First-principles data

Task: estimate the DFT (r2SCAN) result for rhombohedral strontium nitride fluoride (R-3m).
Answer: elastic stiffness constant C<sub>11</sub> 130 GPa, elastic stiffness constant C<sub>12</sub> 35.9 GPa, elastic stiffness constant C<sub>13</sub> 34.2 GPa, elastic stiffness constant C<sub>33</sub> 88.3 GPa, elastic stiffness constant C<sub>44</sub> 32.2 GPa and elastic stiffness constant C<sub>14</sub> -1.5 GPa

Q: What does DFT (r2SCAN) give for MgHf2Pt2 (P4/mbm)?
A: The CIELAB lightness L* is 77, the a* is 0.00, the colour coordinate b* is 5 and the CIELAB chroma is 5.

Q: What does DFT (r2SCAN) give for monoclinic potassium trivanadate (P2<sub>1</sub>/m)?
A: The hole effective mass along b is 5.0 m_e, the hole effective mass m<sub>h</sub>* at 2° from [100] is 6.4 m_e and the hole eff. mass (2° from ab-plane normal) is 26 m_e.

Task: estimate the r2SCAN+rVV10 result for orthorhombic InCaNaBr<sub>4</sub> (Imma).
Answer: ΔE<sub>hull</sub> 58 meV per atom, atomization energy per atom 3.36 eV/atom and ρ 3.54 g/cc

Q: What does r2SCAN+rVV10 give for triclinic C<sub>24</sub>H<sub>20</sub>N<sub>2</sub>O<sub>10</sub>Pb<sub>2</sub> (P-1)?
A: The effective mass of electrons is 2.30 m_e.

Task: estimate the DFT (r2SCAN) result for orthorhombic potassium tetrahydrogallate (Pnma).
Answer: ΔE<sub>hull</sub> 0.0 meV per atom, atomization energy per atom 2.43 eV/atom and ρ 2.11 g/cc

Task: estimate the DFT (r2SCAN) result for tetragonal YEuLi<sub>2</sub>F<sub>8</sub> (I-4).
Answer: volume per atom 12 Å³/atom

Q: What does DFT (r2SCAN) give for orthorhombic MnBaO<sub>2</sub>Se (Cmcm)?
A: The net magnetization is 0.0 Bohr magnetons per atom.

Task: estimate the DFT (r2SCAN) result for K3Li2NbF9 (P-3m1).
Answer: effective mass of electrons 38.00 m_e

Q: What does DFT (r2SCAN) give for Mg2Sb (I4/mmm)?
A: The ε″ (interband, 3 eV) is 22 and the ε″ (interband, 5 eV) is 7.7.

Q: What does r2SCAN+rVV10 give for triclinic C<sub>4</sub>H<sub>9</sub>N<sub>9</sub>O<sub>5</sub> (P-1)?
A: The elastic stiffness constant C<sub>44</sub> is 21.9 GPa, the elastic stiffness constant C<sub>55</sub> is 7.2 GPa, the elastic stiffness constant C<sub>66</sub> is 9.2 GPa, the elastic stiffness constant C<sub>14</sub> is -0.2 GPa, the elastic stiffness constant C<sub>15</sub> is 0.3 GPa and the elastic stiffness constant C<sub>16</sub> is 0.3 GPa.

Task: estimate the r2SCAN+rVV10 result for monoclinic C<sub>4</sub>H<sub>12</sub>Cl<sub>2</sub>FeO<sub>4</sub> (P2<sub>1</sub>/c).
Answer: density of states effective mass for electrons 22 m_e, N<sub>c</sub> at 300 K 2.5e+21 cm^-3, ΔE to next CB (same spin) 0.25 eV, density-of-states mass m<sub>d</sub>* for holes 27 m_e, valence band effective density of states N<sub>v</sub> at 300 K 3.6e+21 cm^-3 and energy offset ΔE to the next same-spin valence band 1.73 eV

Q: What does r2SCAN+U give for BaMgVF6 (P-31c)?
A: The ΔE<sub>hull</sub> is 30 meV per atom and the ρ is 3.86 g/cc.

Q: What does DFT (r2SCAN) give for monoclinic CoY<sub>3</sub>Ca (C2/m)?
A: The d<sub>NN</sub>(Y–Co) is 2.74 angstrom and the d<sub>NN</sub>(Ca–Y) is 3.61 angstrom.

Task: estimate the DFT (r2SCAN) result for trigonal Be<sub>2</sub>AgRb<sub>3</sub>F<sub>8</sub> (P-3m1).
Answer: density of states effective mass for electrons 0.74 m_e, N<sub>c</sub> at 300 K 1.6e+19 cm^-3, CB1–CB2 separation 2.82 eV, density-of-states mass m<sub>d</sub>* for holes 42 m_e, valence band effective density of states N<sub>v</sub> at 300 K 6.8e+21 cm^-3 and ΔE(VB1–VB2) 0.00 eV

Task: estimate the DFT (r2SCAN) result for orthorhombic PuZnRbF<sub>6</sub> (Imma).
Answer: m(Pu) 4.42 μB

Q: What does r2SCAN+rVV10 shifted to the HSE06 gap give for cubic PuCaCs<sub>2</sub>Br<sub>6</sub> (Fm-3m)?
A: The static refractive index n(0) is 1.86, the high-frequency dielectric constant is 3.47, the refractive index at a wavelength of 589 nm is 1.79, the lowest photon energy with direct absorption coefficient α<sub>dir</sub> ≥ 1 μm⁻¹ is 1.58 eV, the computed absorption onset relative to the band gap is 0.12 eV and the lowest photon energy with direct absorption coefficient α<sub>dir</sub> ≥ 10 μm⁻¹ is 6.63 eV.

Q: What does r2SCAN shifted to the HSE06 gap give for monoclinic Dy<sub>2</sub>SmLi<sub>3</sub>S<sub>6</sub> (C2/m)?
A: The static refractive index n(0) is 2.33, the high-frequency dielectric constant is 5.44, the refractive index at a wavelength of 589 nm is 2.45, the long-wavelength birefringence is 0.099, the Δn at 589 nm is 0.120 and the Abbe number is 14.

Task: estimate the r2SCAN+U shifted to the HSE06 gap result for orthorhombic MnCs<sub>2</sub>P<sub>2</sub>O<sub>7</sub> (Pnma).
Answer: lowest photon energy with direct absorption coefficient α<sub>dir</sub> ≥ 1 μm⁻¹ 6.13 eV, computed absorption onset relative to the band gap 1.11 eV, lowest photon energy with direct absorption coefficient α<sub>dir</sub> ≥ 10 μm⁻¹ 7.64 eV, coefficient of direct absorption for 589 nm light 0.00 per μm and ideal PCE at 0.5 μm absorber thickness (direct transitions only) 0.0 %

Q: What does DFT (r2SCAN) give for tetragonal In<sub>4</sub>ZnAg (P4/mmm)?
A: The mean net atomic charge of Ag from Bader analysis is -0.57 e, the mean net atomic charge of Zn from Bader analysis is -0.27 e and the mean net atomic charge of In from Bader analysis is 0.21 e.

Task: estimate the r2SCAN+rVV10 result for Sr3Y3ScTe8 (R-3m).
Answer: wavelength of the dip in R(λ) 390 nm and R<sub>min</sub> at the reflectivity dip 24 %

Task: estimate the r2SCAN+U+rVV10 result for monoclinic NiSr<sub>2</sub>Br<sub>6</sub> (P2<sub>1</sub>/c).
Answer: electron effective mass along b 12 m_e and m<sub>e</sub>* along a 50 m_e

Task: estimate the DFT (r2SCAN) result for TmPt2B (P6_222).
Answer: mean atoms-in-molecules (AIM) basin volume for Tm 14.0 Å³, mean atoms-in-molecules (AIM) basin volume for Pt 21.3 Å³ and mean atoms-in-molecules (AIM) basin volume for B 6.7 Å³

Task: estimate the DFT (r2SCAN) result for monoclinic Y<sub>2</sub>O<sub>4</sub> (C2/m).
Answer: effective mass of electrons 1.40 m_e